Task: estimate the r2SCAN+rVV10 result for the band of the Si-O stretch of OH bonded to Si (mixed with the bend of OH bonded to Si; motion of the slab's own bonds; 10 modes per cell) at the reacting site before the step O-H* + RuCpEt(CO)2 → O-Ru(C5H5)(CO)2* + C2H6 on α-cristobalite SiO2(101) slab bearing 4.9 single silanols (≡Si-OH) per square nanometer of surface (1.6 nm² surface cell) (remark: such values missed their lab check in r2SCAN+rVV10).
Answer: intensity-weighted band centre (harmonic) 922 cm^-1 and ν̃_harm with H replaced by ²H 879 cm^-1